[r2SCAN] SrSbF7 (space group P-1): energy of formation = -3.1 eV per atom
[HSE06 + SOC] Li3BN2 (space group P42/mnm), electrons: highest power factor over relaxation time (300 K) = 11 ×10¹⁰ W/(m K² s), highest power factor over relaxation time (600 K) = 28 ×10¹⁰ W/(m K² s), highest power factor over relaxation time (900 K) = 53 ×10¹⁰ W/(m K² s)